Simulation summary

SnPbMg2Se2Te2 in P3m1, -2% biaxial strain parallel to (0001) / TASK / hole mass (harmonic mean over directions) 0.602 m_e / median energy of the optical transitions 5.010 eV
TiNbMo2O6 in R3, at 5 GPa / r2SCAN / density of states within about 0.2 eV of the Fermi level 0.242 states/eV per atom / spin polarisation near the Fermi level -81.58 % / largest spin moment on one atom 1.779 μB
TaPd8 in I4/mmm / MS-B86bl / density of states within about 0.2 eV of the Fermi level 0.799 states/eV per atom
Sc3HfAg4 in I4/mmm, I4/mmm chemical order, 42% hetero-pairs / HSE06 / calculated band gap 0.0 eV
V4WC4N in R-3m / r2SCAN / lattice constant a 2.957 Å / lattice constant c 36.38 Å / density 8.133 g/cm³ / mean distance to the nearest neighbour 2.079 Å
Li2CaAsP in Cm / WC / density of states within about 0.4 eV of the Fermi level 0.177 states/eV per atom
AlGaN2 in P-3m1 / LDA / hole mass (harmonic mean over directions) 0.782 m_e
MoSi3C4 in Fmm2, ordered variant in Amm2 / vdW-DF (remark: doubtful: it includes the strain energy of another functional's geometry) / energy relative to the Pmm2 order 73.27 meV/atom
MnIn2SnO6 in R3, -1.5% biaxial strain parallel to (10-10) / r2SCAN-L / calculated band gap 0.0 eV
CsRbPdGe2 in P-6m2 / r2SCAN / electron effective mass 0.33 electron masses
Sr2Cu2CoO2Se2 in I4/mmm / r2SCAN / density of states within about 0.2 eV of the Fermi level 0.254 states/eV per atom / spin polarisation near the Fermi level -77.68 % / largest spin moment on one atom 2.174 μB
Ti4N3 in I4/mmm, at 7.5 GPa / GFN1-xTB (tight binding) / volume 10 Å³ per atom